Computed values

| compound | space group | case | functional | remark | result |
|---|---|---|---|---|---|
| Hf2Zr2Pt3Au | P1 | - | r2SCAN | - | formation energy per atom -0.85 eV/atom |
| BeZnHg3Te5 | Pm | -3% biaxial strain in the (001) plane, other dimensions held | PBEsol | doubtful: the gap is so narrow that the bands may be crossed or inverted | theoretical minimum direct band gap 0.047 eV |